First-principles data

Hg2Ge2As3P in C2 by r2SCAN+rVV10 (remark: without LO-TO splitting) → highest zone-center phonon 356 cm-1
Cu3Nb(PO4)4 in Pm by r²SCAN (remark: has imaginary modes; without LO-TO splitting) → highest zone-center phonon 1233 cm-1